Compound	System	Theory	Density of states N(E) averaged over approximately E$_{F}$ ± 0.4 eV [states/eV per atom]	Spin polarisation near the Fermi level [%]	net magnetic moment of the simulation cell (spin only) [μ_B]	Maximum site-projected spin moment [μ_B]
paramontroseite VO$_{2}$	P$_{\mathrm{V}}$ center, site fraction 1/8	GGA-PBEsol	0.473	88.74	8	1.056